First-principles data

Ba1 Se1 Te1 [Fmmm], +0.5% biaxial strain in the (010) plane | HSE06@PBE | calculated smallest direct gap 1.812 eV
WMo3N4 [P-3m1], -0.75% uniaxial strain along [0001] | DFT (r2SCAN) | mean transverse strain 0.193 %
O5 Rb4 V2 [P2_1/c] | DFT (r2SCAN) | magnetic moment 0.00 μB/atom
Al12 Mo1 [Im-3], -2% uniaxial strain along [111] | SevenNet-0 (machine-learned potential) | volume 16.7 Å³/atom
S2 Se1 Zn3 [Cm], -2.4% uniaxial strain along [100] | DFT (PBEsol) | electron effective mass 0.15 m_e
Hf3 Mo1 N6 W1 Zr1 [R3], +1.2% biaxial strain in the (0001) plane | DFT (PBEsol) | volume 11.3 Å³/atom
Mg2GeSiN4 [P21] | optB88-vdW | electron effective mass 0.32 m_e
δ-WN, -0.75% biaxial strain in the (0001) plane | DFT (PBEsol) | lattice constant a 2.826 Å | lattice constant c 2.896 Å | density 16.41 g/cm³ | mean distance to the nearest neighbour 2.181 Å | shortest distance from W to its first shell of neighbours 2.181 Å | longest distance from W to its first shell of neighbours 2.181 Å [measured: unstrained WN (hexagonal, P-6m2): density 15940 kg/m³; unstrained WN (simple hexagonal, P-6m2): a = 2.893, c = 2.826 Å (298 K)]
Sb4 Sr3 [Fdd2] | WC (remark: doubtful: it includes the strain energy of another functional's geometry) | formation energy -0.90 eV/atom
N2 W1 Zr1 [P-6] | DFT (r2SCAN) | calculated band gap 0.00 eV
C4 Nb3 Ta1 [Cmmm], +2% biaxial strain in the (001) plane, other dimensions held | DFT (PBE) | mean distance to the nearest neighbour 2.260 Å | shortest distance from C to its first shell of neighbours 2.251 Å | longest distance from C to its first shell of neighbours 2.299 Å
K2NiF4-type Sr2MoO4 | PET-OMat-S (machine-learned potential) | volume 14.9 Å³/atom
Au1 Li1 O6 Ta2 [R3], on the lattice of LiAgTa2O6 | HSE03 | calculated band gap 2.74 eV
hexagonal diamond Si [P63/mmc], +3.6% biaxial strain in the (0001) plane, other dimensions held | DFT (PBEsol) | mean distance to the nearest neighbour 2.394 Å | shortest distance from Si to its first shell of neighbours 2.394 Å | longest distance from Si to its first shell of neighbours 2.414 Å
Al3 As4 Ga1 [P-43m] | SevenNet-l3i5 (machine-learned potential) | volume 23.7 Å³/atom
Ge1 Hf2 N4 [Pm] | DFT (PBEsol) (remark: doubtful) | hole mass (harmonic mean over directions) 2.060 m_e
Nb2 Se1 Te3, nanosheet | DFT (PBEsol) | mean distance to the nearest neighbour 2.671 Å | height between the outermost atoms 3.769 Å | lattice constant a 3.548 Å | lattice constant b 6.222 Å | mean distance from the Nb site to its 6 nearest neighbours 2.737 Å
Al2 Ga1 In1 O6 [Cm] | MACE-MPA-0 (machine-learned potential) | formation energy -2.38 eV/atom
Fe1 Ni2 Pt1 [R-3m] | vdW-DF | volume 13.2 Å³/atom
BeZn3S4 [P3m1], -2% biaxial strain in the (11-20) plane | DFT (r2SCAN) | volume 17.9 Å³/atom
Cr1 Ge1 Te3, nanosheet, +4% biaxial strain in its plane | DFT (PBEsol) | magnetic moment 0.60 μB/atom
Cu1 K1 O1 [I4/mmm] | DFT (PBEsol) | formation energy -0.99 eV/atom
In4 P1 Sb3 [P-43m], on the lattice of In4Sb3As | DFT (PBE) | mean distance to the nearest neighbour 2.753 Å | mean distance from the P site to its 4 nearest neighbours 2.678 Å
AuAg2In [P3m1], -1.2% biaxial strain in the (11-20) plane | DFT (PBE) | volume 19.4 Å³/atom
Al1 Bi1 Fe2 O6 [R3] | revPBE | electron effective mass 1.71 m_e
Pb1 S1 Se1 Zn1 [R3m], on the lattice of PbCdSSe | PBEsol0 | calculated band gap 2.58 eV
Ge1 N8 Si2 Sn3 [Pm], +0.75% uniaxial strain along [010] | optB88-vdW (remark: doubtful) | hole mass (harmonic mean over directions) 1.663 m_e
K1 Li1 Mn3 O6 [C2] | DFT (PBEsol) | volume 11.6 Å³/atom
Hf3 O8 Zr1 [P-4m2], -0.8% biaxial strain in the (100) plane | PBE0@PBE | calculated band gap 6.99 eV
Ba2 O6 Sn1 Zr1 [P4/mmm], +1% biaxial strain in the (001) plane | DFT (PBEsol) | lattice constant a 4.216 Å | lattice constant c 8.233 Å | density 6.587 g/cm³ | mean distance to the nearest neighbour 2.249 Å | shortest distance from Sn to its first shell of neighbours 2.040 Å | longest distance from Sn to its first shell of neighbours 2.108 Å
CoCu2 [I4/mmm], +3.6% shear strain between [001] and [100] | PET-OMat-S (machine-learned potential) | energy relative to the unstrained cell 4.089 meV/atom | shear stress 3.165 GPa
Cs1 F2 Tl1 [P4/mmm] | PET-OMat-S (machine-learned potential) | volume 25.8 Å³/atom